Simulation summary

h-BN-like bulk Al0.75Sc0.25N (layers kept flat) with 8.33% cation-site Zn and 8.33% anion-site O substitution, σ = 0, single SQS configuration, Al32Sc12Zn4N44O4 / r²SCAN (remark: not checked against measurements) / ΔE relative to wurtzite: 142.1 meV per formula unit
InGaZnO4 [P2/m], vacancy of Zn next to interstitial H, Ga and Zn ordered in rows, charge -1, atom: O with 1 H at 0.98 Å and 3 In at 2.22 to 2.23 Å, 1.0 Å from the defect / PBEsol ΔSCF on r2SCAN geometries (remark: such values missed their lab check) / O 1s core-level shift relative to the same site in the perfect crystal: 1.22 eV / O 1s core-level binding energy shift relative to the average over O sites in the perfect crystal: 0.99 eV
amorphous indium gallium zinc oxide with an atomic ratio of In:Ga:Zn = 2:1:2, O atom (neighbours Ga at 1.96 Å (which has 5 O), Zn at 2.10 Å (5 O), In at 2.13 Å (5 O), Ga at 2.20 Å (4 O); 1.94 Å from the defect) at an O vacancy (charge +1; the missing O was bonded to 1 In and 2 Ga; nearest metals Ga at 1.7 Å, Ga at 1.9 Å, In at 2.6 Å, Ga at 3.1 Å and Zn at 3.4 Å) / HSE06 on r2SCAN geometries (remark: not checked against measurements; a learned potential made the glass; this form is never the stable one in HSE06) / oxygen-17 isotropic hyperfine coupling (HFC): -38.8 MHz / ¹⁷O hyperfine coupling Axx (smallest-magnitude principal value): -29.1 MHz / intermediate-magnitude principal value of the ¹⁷O hyperfine tensor: -29.2 MHz / principal ¹⁷O hyperfine coupling constant of largest magnitude: -58.0 MHz
layered hexagonal (held flat) AlN with In on 8.33% of the cation sites, stress-free, one quasi-random Al44In4N48 cell / r²SCAN (remark: not checked against measurements) / ΔE relative to wurtzite: 276.1 meV per formula unit
bond scission in adsorbed TiBr4 yielding TiBr3* + Br* on the Si/Ti-terminated (131) plane of the C54 polymorph of TiSi2 (Miller indices for a < b < c) / harmonic transition-state theory on rev-vdW-DF2 (remark: this method missed its lab check on barriers; it probably has a faster way to split) / log10(k1/s⁻¹), forward step, T = 200 °C: 9.7 / log10(k1/s⁻¹), forward step, T = 300 °C: 10.2 / log10(k1/s⁻¹), forward step, T = 400 °C: 10.6 / base-10 logarithm of the per-site reverse rate constant in s⁻¹ at 300 °C and unit coverages: 2.3 / log10 of the reactive sticking coefficient at 300 °C: 0.0
reaction Al(C2H5)(Cp)* → Al(C2H5)* + (Cp)* on Al-terminated Al3Ti(110) / rev-vdW-DF2 (remark: the saddle has no imaginary mode on a rigid slab) / Al-C separation at the saddle point for the dissociating bond: 2.85 angstrom / q_Bader(ads) at the TS: -0.65 e / change in forward activation energy on including zero-point energy: 0.00 eV
zinc oxide (ZnO), Y at the Zn position, direction-averaged, defect charge +1, carrier-phonon scattering not included / HSE06 (partly with r2SCAN force constants) + T-matrix and Boltzmann transport (remark: the same calculation in r2SCAN missed its lab check on dopants that give free carriers; the defect's scattering is probably a little low) / critical defect concentration for a 10% drop in κL at 300 K: 1.2e+19 cm^-3 / critical defect concentration for a 50% drop in κL at 300 K: 2.7e+20 cm^-3
L21 Cu2ScAl, monocrystalline, zero surface specularity, mean over crystallographic orientations / RPBE + a Boltzmann size-effect model (remark: not checked against measurements; its bulk resistivity comes from a calculation that missed its lab check) / resistivity at 295 K for a film thickness of 5 nm: 27.9 micro-ohm cm / resistivity at 295 K for a film thickness of 10 nm: 21.4 micro-ohm cm / resistivity at 295 K for a film thickness of 20 nm: 18.0 micro-ohm cm / resistivity at 295 K for a film thickness of 50 nm: 16.0 micro-ohm cm
clean (111) surface of Al, reaction SiMe3(NMe2) → SiMe3* + NMe2* (dissociative adsorption), 1.10 nm² simulation cell / r2SCAN+rVV10 / zero-point energy correction to the activation energy from the adsorbed state: -0.04 eV / difference in zero-point energy between the transition state and the separated reactants: -0.06 eV / ZPE contribution to the adsorption energy of the precursor state before reaction: -0.01 eV / ΔZPE of reaction (separated reactants → product): -0.03 eV
bare Si(001)-2×1, band of the bend of SiH bonded to two Cl and Ge (the lower in wavenumber of 2 such; one mode per cell) at the reacting site after the step SiH2Cl2(g) → SiHCl2* + H* (at the two atoms of one dimer (bare Si and bare Ge)), slab model with a cell area of 2.4 nm² / GGA-PBEsol (remark: not checked against measurements; the product may have lower forms; rough, from few k-points) / integrated IR absorption intensity per cell, summed over both in-plane polarisations: 99 km/mol
α-alumina [#167], Al monovacancy, lowest-energy configuration for each charge state / r²SCAN (remark: the supercell may bias an open shell's anisotropy; not checked against measurements) / algebraically smallest eigenvalue of Pij, the elastic dipole tensor, in the -1 charge state with EF at the valence-band edge (positive if the crystal expands): 3.0 eV / second-largest principal value of the elastic dipole tensor Pij at q = -1 with the Fermi level at the valence band edge (positive sign for expansion): 6.7 eV / largest eigenvalue of the defect force-dipole tensor at charge -1, with the Fermi level at the valence band edge (positive when the defect expands the lattice): 6.7 eV
polar o-ZrO2 co-doped on the cation sublattice with Y (3.12%) and Ta (3.12%), zero stress, single Zr30YTaO64 SQS, homogeneous polarization switching via Pbcm, O ions crossing the cation planes / r2SCAN+rVV10 (remark: not checked against measurements) / ΔEsw (switching barrier): 130.0 meV per formula unit / reaction energy of polarization switching, E_final − E_initial, without dopant rearrangement: 0.0 meV per formula unit / Psp (half the switching charge along c): 66.7 μC cm⁻²
magnesium-doped wurtzite ZnO (75% of cation sites), σ = 0, single SQS configuration, Mg36Zn12O48 / DFT-LDA (remark: the same calculation in r2SCAN+rVV10 missed its lab check) / ε∞ perpendicular to c: 3.30 / high-frequency relative permittivity ε∞ along c: 3.39
amorphous In-Ga-Zn oxide (In:Ga:Zn = 1:2:1), O atom (bonded to 1 In and 2 Ga at 1.85 to 2.10 Å) (the lower in coupling of 2 such), defect-free, quenched sample 2 / HSE06 on r2SCAN geometries (remark: such values missed their lab check; a learned potential made the glass) / electric quadrupole coupling constant C_Q of the O-17 nucleus: 4.51 MHz
fluorinated monoclinic HfO2(-111), with 18.3 F per nm², one impact of a neutral 25 eV Ar atom, incident along the normal, aimed at a point 0.1 Å from the highest atom, which is F, on a line that passes 0.08 Å from F 1.8 Å above the top and 0.69 Å from Hf at the top, slab at 0 K, depths below the host's highest atom, negative above it / r2SCAN molecular dynamics (remark: one trajectory, not a mean) / nearest-neighbor distance dNN of the projectile at 1.2 fs: 3.22 angstrom / nearest-neighbor distance dNN of the projectile at 7.1 fs: 2.57 angstrom / nearest-neighbor distance dNN of the projectile at 13.1 fs: 1.95 angstrom / nearest-neighbor distance dNN of the projectile at 19.9 fs: 1.52 angstrom / nearest-neighbor distance dNN of the projectile at 21.6 fs: 1.53 angstrom / nearest-neighbor distance dNN of the projectile at 55.3 fs: 2.95 angstrom
polar orthorhombic ZrO2 (space group 29) with a cation-site Si fraction of 6.25%, (001) epitaxial film, biaxial strain of -3%, alloy modelled by one Zr30Si2O64 SQS, spatially uniform switching where the spacer layers turn polar and the polar layers turn into spacers / GGA-PBEsol (remark: not checked against measurements) / ΔEsw (switching barrier): 40.2 meV per formula unit / reaction energy of polarization switching, E_final − E_initial, without dopant rearrangement: 0.0 meV per formula unit / Psp (half the switching charge along c): 57.2 μC cm⁻²
C [Fd-3m], Mg on C's site, charge +1, 3 unpaired electrons, no free-carrier scattering / HSE06 (partly with r2SCAN force constants) + T-matrix and Boltzmann transport (remark: the same calculation in r2SCAN missed its lab check on dopants that give free carriers; leaves out scattering by the defect's spin or reorientation; from a small supercell, whose images affect the defect strongly) / κph (T = 300 K, n_def = 1 × 10¹⁷ cm⁻³): 2590 W/(m·K) / lattice thermal conductivity at 300 K for a defect concentration of 1 × 10¹⁸ cm⁻³: 2430 W/(m·K) / lattice thermal conductivity at 300 K for a defect concentration of 1 × 10¹⁹ cm⁻³: 1750 W/(m·K) / phonon thermal conductivity at 300 K and a defect density of 1 × 10²⁰ cm⁻³: 678 W/(m·K)
gas-phase dissociative ionization e⁻ + Sb(vinyl)3 → Sb(vinyl)2⁺ + C2H3 + 2 e⁻ / ωB97M-V//ωB97X-D3(BJ) (remark: not checked against measurements) / Eth (thermochemical, 0 K): 9.88 eV
4H-silicon carbide [#186], Si-on-C antisite defect, 4H polytype, charge 0, C3v symmetry, local vibrational mode: the 2nd highest of 2, 2-fold degenerate, in a phonon gap / r²SCAN (remark: its lab check passed, but had no case like this) / harmonic frequency ω: 675 1/cm / harmonic frequency with the defect's ²⁸Si replaced by ³⁰Si: 665 1/cm
hydrolysis of the Si-Si bond in Si(OH)3-SiH3 (a cluster model of silicon) in aqueous solution, model with 2 extra explicit waters, reacting associatively in pure water / r2SCAN-D4/SMD//B3LYP-D4 (remark: this method missed its lab check; in ωB97M-V/SMD it lies below a neighboring minimum, so is no barrier from that side) / ΔG_TS1 vs. isolated reactants (Si–O bond making plus 2 H transfers, T = 25 °C): 78.2 kJ mol⁻¹ / Gibbs free energy of the second transition state (H transfer) relative to the separated reactants at 25 °C: 76.8 kJ mol⁻¹ / TS4 Gibbs energy ΔG referenced to the separate reactants at 25 °C (transfer of hydrogen): 66.5 kJ mol⁻¹
(2×1)-reconstructed Si0.5Ge0.5(100) with each dimer atom capped by a single H, surface Si atom (bonded to H, Ge and Si, and to C of the adsorbate; 0.1 Å below the adsorbate-free surface's top heavy atom) beside reacted InMe3 (split into CH3In (on Ge) and 2 × CH3 (on Si)), coverage 0.82 × 10¹⁴ cm⁻² / PBEsol ΔSCF on r2SCAN+rVV10 geometries (remark: its lab check passed, but had no case like this; one random arrangement of the alloy; other products may be lower) / Si 2p3/2 binding energy (referenced to the vacuum level of the adsorbate-free surface, calibrated to one measured line): 104.31 eV / ΔEB(Si 2p3/2) relative to the substrate line: 0.23 eV
antimony grain-boundary diffusion along the CSL Σ5 (310)[001] symmetric tilt boundary in face-centred cubic copper / RPBE (remark: the same calculation in r2SCAN missed its lab check; may depend on the cell's width) / diffusion barrier of the Sb_CuV_Cu pair along [1-30]: 1.12 eV
ruthenium aluminide (RuAl) [#221], randomly placed F atoms on Ru sites, Ru-site fraction 6%, overall site fraction 2.8/100 / r2SCAN on PBEsol geometries (remark: many defects may have changed form on relaxing) / density of states at the Fermi level: 0.73 states/(eV atom)
CoSi2(111) without adsorbates, its outer trilayer consisting of one Co plane between two Si planes, surface Si atom (bonded to 3 Co and 3 Si, and to Cl of the adsorbate; 0.1 Å below the adsorbate-free surface's top heavy atom) beside reacted SiMe2Cl2 (split into C2H6ClSi (on Co) and Cl (on Co and Si)), coverage 0.91 × 10¹⁴ cm⁻² / r2SCAN+rVV10 (remark: other products may be lower) / shortest Si–Co bond length: 2.21 angstrom / longest Si–Co bond: 2.35 angstrom / shortest Si–Si bond: 2.54 angstrom / longest Si-Si bond distance: 2.60 angstrom / substrate–adsorbate bond distance d(Si–Cl): 2.17 angstrom
aqueous conversion of [Ta(C3H2O4)(C3H3O4)(OH)2(H2O)] (distorted octahedral, singlet, ligand bound by 3 carboxyl O, protonated at carboxyl O) to [Ta(C3H2O4)2(OH)(H2O)] (octahedral, singlet, ligand bound by 4 carboxyl O), balanced by liquid water; ligand, in any protonation state: malonate / PBE0-D3(BJ)/SMD//B3LYP-D4 with no outer waters (remark: not checked against measurements) / ΔG° at 25 °C: -4.0 kJ mol⁻¹
gas-phase reaction AlH(CH3)Cl → Al(CH3)Cl + H / CCSD(T)//PBE0-D3(BJ) (remark: not checked against measurements) / enthalpy of reaction at 298 K: 353.9 kJ mol⁻¹
MoHCp adsorbed on Mo(321) / RPBE//rev-vdW-DF2 (remark: the same calculation in rev-vdW-DF2 missed its lab check) / formation energy (reference species: Mo(s), CH4(g), H2(g)): 5.23 eV
pristine Ru(0001) compared to a-HfO2 with a surface OH density of 6.7 per nm², initial uptake of tetrakis(dimethylamido)hafnium after the inhibitor methoxytrimethylsilane (100 Pa; a full layer wherever it stays), gas-phase precursor at a pressure of 10 Pa / transition-state theory on r2SCAN+rVV10 (no better than guessing on published processes) (remark: this method missed its lab check on sticking probabilities; first steps on ideal surfaces, not a film's selectivity; one patch of a glass that a learned potential made; the limits are for a further step that takes 1 s or no time; this approach missed its lab check on selectivity; uptake on HfO2 is rough; uptake on Ru(0001) is rough) / lower bound on the base-10 logarithm of the uptake rate on Ru(0001) relative to HfO2 at 150 °C: -6.6 / lower bound on the base-10 logarithm of the uptake rate on Ru(0001) relative to HfO2 at 250 °C: -5.2 / upper estimate of log10 of the uptake rate on Ru(0001) relative to HfO2 at 150 °C: 6.3 / upper estimate of log10 of the uptake rate on Ru(0001) relative to HfO2 at 250 °C: 5.4
an intermediate of the gas-phase ligand exchange Ni(CH2CHCH2)2 + AlH3 → NiH(CH2CHCH2) + AlH2(CH2CHCH2), singlet, with both the old and the new bonds / ωB97X-D3(BJ) / length of the Ni–C bond that is cleaved in the reaction: 2.10 angstrom / bond order (Mayer) of the Ni–C bond broken on going from reactants to products: 0.89 / length of the Al–H bond that is cleaved in the reaction: 1.78 angstrom / bond order (Mayer) of the Al–H bond broken on going from reactants to products: 0.42 / Ni–H distance (bond formed in the reaction): 1.55 angstrom / Ni-H Mayer bond order (bond formed by the reaction): 0.55
anatase-phase TiO2 with 2 Al substituted for Ti and 1 O atom removed in a cell of 16 formula units, one SQS realization, zero-stress geometry, s.g. P1, axes in the parent anatase setting with a ≤ b / DFT-LDA (remark: not checked against measurements; includes local shifts around the defects) / site-averaged Ti polar displacement δa: 0.009 angstrom / mean polar off-centring of titanium along the b axis: 0.024 angstrom / mean polar displacement Δ_Ti along c: 0.023 angstrom / polarization estimated from nominal ionic charges: 4.6 μC cm⁻²
hydroxylated (-111) surface of monoclinic ZrO2, with 4.5 bridging OH groups per nm², H2 adsorbed on a full inhibitor layer of acetylacetone (enol) (bound by Hacac + OH* → C5H7O2* + H2O; 3.0 per nm²), 1.33 nm² surface unit cell, gas-phase pressure of 10 Pa / transition-state theory on HSE06-D3(BJ)//r2SCAN+rVV10 (remark: r2SCAN+rVV10 missed its lab check on layers' densities and losses) / log10 of the equilibrium site occupancy (fraction of sites) by the intact molecule at 250 °C, neglecting reactions: -9.0
interstitial O in a non-crystalline In-Ga-Zn mixed oxide (In:Ga:Zn = 1:3:2 by moles of metal), site-averaged / r²SCAN (remark: a learned potential made the glass; not checked against measurements, and a related check on crystals missed) / transition level (0/2−) above Ev: 0.55 eV